Simulation summary

compound	symmetry	system	method	result
Ni$_2$BeSi(331) slab	Fm$\bar{3}$m, no. 225	spin polarisation off	DFT (r2SCAN)	surface energy γ 1.91 J m-2
CaMg$_4$Se$_4$S	I4/m, no. 87	-	HSE06 with spin-orbit coupling	ΔE$_g$ (smallest vertical gap minus band gap, HSE06 with SOC) 0.53 eV; SOC-induced band gap narrowing (HSE06) 0.12 eV
Al$_2$Ge$_3$Se$_2$(0001) slab	R$\bar{3}$m, no. 166	-	r2SCAN+rVV10	surface energy γ 0.12 J m-2
cadmium thiogallate (CdGa$_2$S$_4$)	-	-	DFT (r2SCAN)	ΔH$_f$ -0.84 eV per atom
K$_2$SbOF$_5$	P2$_1$/m, no. 11	-	DFT (r2SCAN)	bulk modulus B 29 GPa
Zr$_2$N	P4$_2$/mnm, no. 136	-	DFT (r2SCAN)	shear modulus 77 GPa; elastic modulus (E) 202 GPa
Sn$_2$O$_3$ (tin sesquioxide)	Pca2$_1$, no. 29	-	r2SCAN+rVV10	energy of exfoliation 26.8 meV/Å^2
Zr$_{36}$Au$_{17}$BC$_{18}$	P$\bar{6}$m2, no. 187	-	DFT (r2SCAN)	total magnetic moment per atom 0.00 μB/atom
La$_6$WO$_{12}$(0001) slab	R$\bar{3}$, no. 148	against: Si	HSE06, as a correction to r2SCAN+rVV10	HSE06 ionization potential 6.41 eV; HSE06 electron affinity 1.85 eV
Sc$_2$TeI$_4$	Im$\bar{3}$m, no. 229	-	r2SCAN+rVV10	crystallographic density D$_x$ 4.52 g cm⁻³; energy above the convex hull of competing phases 58 meV/atom; cohesive energy per atom 3.77 eV per atom
Cs$_2$Cu$_2$SnSe$_2$S$_2$	C2/c, no. 15	-	r2SCAN+rVV10	shear modulus 7 GPa; elastic modulus (E) 19 GPa
Mg$_3$ZnN$_2$F$_2$(102) slab	Imm2, no. 44	-	r2SCAN+rVV10	surface energy γ 1.15 J m-2